Computed values

PBEsol ΔSCF on r²SCAN+rVV10 geometries predicts that a surface Al atom (bonded to 3 O and Cl, and to O of the adsorbate; 1.9 Å below the adsorbate-free surface's top heavy atom; one of 2 alike) beside the adsorbed product of the step O-H* + Ti(OiPr)4 → O-Ti(OiPr)3* + iPrOH on chlorinated α-Al2O3(0001), with 5.1 terminal Cl and 5.1 bridging OH per nm² (coverage 0.73 per nm²) (remark: its lab check passed, but had no case like this; its calibration, in a metal, may not carry over; the product may have lower forms) has a binding energy Eb of the aluminum 2p3/2 level with respect to the vacuum level of the surface without adsorbates (calibrated to one measured line) of 81.22 eV.
r²SCAN ΔSCF on r²SCAN+rVV10 geometries predicts that a surface Al atom (bonded to 3 N and F; 1.8 Å below the adsorbate-free surface's top heavy atom; one of 2 alike) beside intact adsorbed NH3 on AlN(0001), with three F for every four top Al atoms (coverage 1.00 per nm²) (remark: its lab check passed, but had no case like this; the slab has an unscreened polarization field; the slab's own field lowers the top's lines by roughly 0.55 eV against the substrate's; its calibration, in a metal, may not carry over; a bond of the surface opens) has a binding energy Eb of the aluminum 2p3/2 level with respect to the vacuum level of the surface without adsorbates (calibrated to one measured line) of 80.94 eV.
PBEsol ΔSCF on r²SCAN+rVV10 geometries predicts that an Al atom (bonded to 3 Cl, and to O of the surface) of intact adsorbed AlCl3 on surface-fluorinated monoclinic HfO2(001) bearing 7.6 bridging fluorine atoms per square nanometer (adsorbed at an areal density of 0.95/nm²) (remark: its lab check passed, but had no case like this; one of several forms of this termination; the surface is metastable, as it has a lower form; its calibration, in a metal, may not carry over) has a binding energy Eb of the aluminum 2p3/2 level with respect to the vacuum level of the surface without adsorbates (calibrated to one measured line) of 80.48 eV.
r²SCAN ΔSCF on r²SCAN+rVV10 geometries predicts that a surface Al atom (bonded to 8 Al, and to C of the adsorbate; 0.1 Å above the adsorbate-free surface's top heavy atom; one of 2 alike) beside reacted W(CO)6 (split into C6O5W (on Al) and O (on Al)) on bare (111)-oriented aluminum surface (adsorbed at an areal density of 0.91/nm²) (remark: its lab check passed, but had no case like this; other products may be lower) has an Al 2p3/2 binding energy (referenced to the Fermi level, calibrated to one measured line) of 72.45 eV, a binding energy offset of the aluminum 2p3/2 photoemission peak from the substrate's own peak of -0.20 eV, an Al 2p3/2 core-level shift excluding final-state screening, relative to the same line of the substrate of -0.34 eV and a final-state (screening) contribution to the Al 2p3/2 binding energy shift from the substrate line of 0.14 eV.
HSE06 ΔSCF on r²SCAN+rVV10 geometries predicts that an Al atom (in C4H10AlO; bonded to O and C, and to 2 O of the surface) of the adsorbed product of the step O-H* + AlMe2(OiPr) → O-AlMe(OiPr)* + CH4 on hydroxylated wurtzite ZnO(0001) (5.6 bridging OH/nm²) (adsorbed at an areal density of 0.92/nm²) (remark: its lab check passed, but had no case like this; the slab has an unscreened polarization field; the slab's own field lowers the top's lines by roughly 0.2 eV against the substrate's; its calibration, in a metal, may not carry over; the product may have lower forms) has a binding energy Eb of the aluminum 2p3/2 level with respect to the vacuum level of the surface without adsorbates (calibrated to one measured line) of 76.02 eV.
HSE06 ΔSCF on r²SCAN+rVV10 geometries predicts that an Al atom (in C4H10AlO; bonded to O and C, and to 2 N of the surface) of the adsorbed product of the step N-H* + AlMe2(OiPr) → N-AlMe(OiPr)* + CH4 on α-cristobalite-type SiO2(101) with a surface NH2 concentration of 4.9 × 10¹⁸ m⁻² (adsorbed at an areal density of 0.61/nm²) (remark: its lab check passed, but had no case like this; one of several forms of this termination; the surface is metastable, as it has a lower form; its calibration, in a metal, may not carry over; the product may have lower forms) has a binding energy Eb of the aluminum 2p3/2 level with respect to the vacuum level of the surface without adsorbates (calibrated to one measured line) of 77.54 eV.